Crystal; Space group; System; Theory; Result
monoclinic CuNb2O6; P21/c; neutral O vacancy, site 4e at 0.44 0.08 0.84, O-rich; r²SCAN; unrelaxed formation energy 4.86 eV
Cu₂O (cuprous oxide); #63; neutral Vac_Cu, 4c position, (x, y, z) = (0, 0.31, 0.25), copper-rich environment; r²SCAN; unrelaxed formation energy 0.23 eV
HoH₂ (holmium dihydride); #225; neutral Vac_Ho, Ho-rich conditions; r²SCAN; unrelaxed formation energy 4.02 eV
Hf6NiSb2; P-62m; neutral Ni vacancy, Ni-rich; r²SCAN; "unrelaxed formation energy 2.46 eV; change of net moment 0.0 μB"